[HSE06 ΔSCF on r2SCAN+rVV10 geometries] bare m-HfO2(-111) surface, N atom (in C6H4N3; bonded to N and C) of reacted benzotriazole (split into C6H4N3 (on Hf) and H (on O)), adsorption density 0.76 nm⁻² (remark: not checked against measurements; other products may be lower): core-level N 1s binding-energy shift (relative to N bonded to N and C in gaseous benzotriazole) = -1.01 eV